Calculated properties

unsupported w-ZnO(0001) film (P6_3mc, 7 cation layers), 2×2 cell, with 2 × (OH⁻ added on the positive face and H⁺ added on the negative face), doped with 2 N for O and 1 O vacancy per 36 Å² cell, dopants in the outermost cation layer at the polarization's negative face | r2SCAN+rVV10 (remark: not checked against measurements) | mean change on doping in the bond vectors of cation layer 7 (counted from the polarization's positive face): 0.81 Å